First-principles data

Q: What does GGA-PBEsol give for NiV [Pm3̄m, #221] (remark: doubtful: the cell is unstable against strain in DFT)?
A: The elastic constant C11 is 152.9 GPa, the elastic constant C12 is 228.9 GPa and the elastic constant C44 is 79.57 GPa.

Q: What does HISS give for LaAgTe [P4/nmm, #129]?
A: The lowest zone-centre optic mode frequency (negative when imaginary) is 40.42 cm-1.